DFT results

orthorhombic Ag2SnSe2Te [Cmc2_1, orthorhombic]; HISS; computed band gap: 1.19 eV
Fe3Al [Fm-3m], Hg substituting for Al, 1 in 8; r2SCAN; DOS within ~0.4 eV of EF: 0.746 states/eV per atom; degree of spin polarisation around EF: -54.97 %; total magnetization of the cell: 60.71 μ_B; max. atomic spin moment ms: 2.705 μ_B
orthorhombic HgZn2SSe2 [Imm2, orthorhombic]; PBEsol; computed lowest direct band-gap energy E_dir: 0.379 eV
GaAlBAs3 [Pm]; TM (remark: doubtful: it includes the strain energy of another functional's geometry); E_f: -0.11 eV atom⁻¹
hexagonal BaGaAl [P-6m2, hexagonal], (11-20) surface, 17.7 Å thick layer; vdW-DF-C09; DOS within ~0.2 eV of EF: 0.681 states/eV per atom
tetragonal Hf2Ti2BiSb [I4mm, tetragonal]; SevenNet-0 (machine-learned potential); lowest optical-branch frequency at the BZ center (negative for an imaginary mode): 51.30 cm^-1
Sr2LiAgTe2F2 [P-4m2]; PBEsol; atomic volume: 21.7 Å³/atom
Co4Pt [I4/m], (110) surface, 8.0 Å film; PBEsol; magnetic moment per atom: 1.51 μ_B/atom
monoclinic Y8ZnAl2 [C2/m, monoclinic]; r2SCAN; cell parameter a: 18.50 Å; unit-cell edge length b: 5.091 Å; c: 6.737 Å; density ρ: 4.493 g/cm3; mean distance to the closest neighbouring atom: 3.046 Å; angle β between the conventional lattice vectors a and c: 104.6 °
ScSiSe3, point defect Tl_Si in a sheet, 1 in every 8 substituted; r2SCAN; total magnetization of the cell: 1 μ_B; max. atomic spin moment ms: 0.156 μ_B
trigonal MgZn5Se2Te4 [P3m1, trigonal]; r2SCAN; cell parameter a: 4.247 Å; c: 21.03 Å
orthorhombic HfAgZn14 [Amm2, orthorhombic], neutral point defect V_Zn (next to 14 Zn), periodic cell with 32 atoms; r2SCAN+SOC; DOS within ~0.4 eV of EF: 0.283 states/eV per atom
NiSi (nickel monosilicide), (001)-cut slab, ca. 11 Å thick, outermost nickel exchanged for iridium; PBEsol; mean distance to the closest neighbouring atom: 2.278 Å; thickness excluding van der Waals radii: 9.998 Å; nearest-neighbour distance from a substitution site to the rest of the slab: 2.370 Å
tetragonal CePt2RhB [P4/mmm, tetragonal]; SevenNet-0 (machine-learned potential); atomic volume: 16.3 Å³/atom
tetragonal Sr2OPo [P4/nmm, tetragonal], neutral point defect V_Sr (10-fold site), periodic cell with 32 atoms; r2SCAN; average nearest-neighbor outward relaxation at the defect site: 1.188 Å; displacement d_max of the most displaced host atom: 1.188 Å
rhombohedral Ba2CaBiO6 [R-3, rhombohedral], neutral point defect V_Ba, periodic cell with 30 atoms; v2-sregTM; DOS within ~0.4 eV of EF: 0.975 states/eV per atom
monoclinic Sc2S3 (scandium sesquisulfide) [C2/c, monoclinic]; HSE06; atomic volume: 21.2 Å³/atom
orthorhombic SrCa3Ge2 [Pmc2_1, orthorhombic]; TM (remark: doubtful: it includes the strain energy of another functional's geometry); E_f: -0.63 eV atom⁻¹
rhombohedral BaZnCr2O8 [R-3, rhombohedral], neutral point defect V_O (2-fold site), periodic cell with 36 atoms; r2SCAN; computed gap between the highest occupied and lowest unoccupied levels: 0.301 eV
Mn2Fe10Pt2CoNi [Imm2]; r2SCAN; DOS within ~0.4 eV of EF: 0.540 states/eV per atom; degree of spin polarisation around EF: -48.72 %; max. atomic spin moment ms: 3.611 μ_B; mixing enthalpy with respect to Amm2 MnFe5PtCo and Amm2 MnFe5PtNi: -2.579 meV atom⁻¹
orthorhombic Cu3ZnAl2 [Imma, orthorhombic], (001) surface, 12.5 Å thick layer; r2SCAN; work function: 4.74 eV
monoclinic La2Mn2CGe2 [C2/m, monoclinic], neutral point defect Mn_Ge, 28-atom cell, chemical potentials of the pure elements; r2SCAN (remark: doubtful: the cells may be in different spin or electronic states, so their differences needn't come from the stated change); energy of formation: -0.38 eV
Ba2AlTaO6 [Fm-3m], Nb substituting for Ta, 1 in 4; HSE06; computed widest DOS gap near the Fermi level EF: 4.755 eV; computed gap between the highest occupied and lowest unoccupied levels: 4.755 eV
tetragonal Zr3In2Al [P4/mmm, tetragonal], neutral point defect H_i, periodic cell with 24 atoms; r2SCAN; displacement d_max of the most displaced host atom: 0.120 Å